Compound & Space group & System & Theory & Result \\
\hline
InGa2N3 & P63mc & neutral N vacancy (next to 1 Ga and 3 In), 36-atom cell, from the pure elements & DFT (PBEsol) & E$_f$ 1.53 eV \\
Mg$_3$PSb & Cmme, no. 67 & - & PET-OMAD-S (machine-learned potential) & G$_{Hill}$ 20.24 GPa; Young's modulus (Voigt–Reuss–Hill average) 53.00 GPa; highest zone-center phonon frequency of the computed cell 362.0 1/cm \\
L10 PdPt(101) & - & 11.2-Å-thick slab & DFT (PBEsol) & surface energy 1.78 J m⁻² \\
Mo$_2$S$_2$SeTe & P3m1, no. 156 & neutral V$_{\mathrm{Se}}$, pure-element reservoirs, 24-atom supercell & r²SCAN+D3(BJ) & E$_f$ 3.24 eV \\
Ga$_4$Te$_3$Se & P3m1, no. 156 & - & vdW-DF-cx & calculated maximum gap around the Fermi energy 0.482 eV; calculated E$_{LUMO}$ − E$_{HOMO}$ 0.482 eV \\
indium gallium phosphide (InGaP$_2$) & Pmn2$_1$, no. 31 & - & MACE-MPA-0 (machine-learned potential) & formation energy -0.31 eV per atom \\
In-Bi compound In$_2$Bi & P6$_3$/mmc, no. 194 & - & RPBE & D(E) averaged from about 0.4 eV below to about 0.4 eV above E$_F$ 0.449 states/eV per atom \\
CdZn$_4$SSe$_4$ & Imm2, no. 44 & - & PBE+D3 & calculated band-gap energy 1.28 eV \\
Ag-In compound Ag$_3$In & P-3m1, no. 164 & neutral V$_{\mathrm{In}}$, supercell of 36 atoms & DFT (PBEsol) & D(E) averaged from about 0.4 eV below to about 0.4 eV above E$_F$ 0.303 states/eV per atom \\
lanthanum rhodium silicide (LaRhSi$_3$) & I4mm, no. 107 & (100) face, 6.4-Å-thick slab & optB88-vdW & vacuum work function 4.10 eV \\
β-trigermanium tetranitride & P6$_3$/m, no. 176 & - & DFT (PBEsol) & atomic volume 12.6 Å3/atom \\
HfZrO4 & Pmmn & (010) surface, 7.1 Å film & revPBE & calculated band-gap energy 3.55 eV \\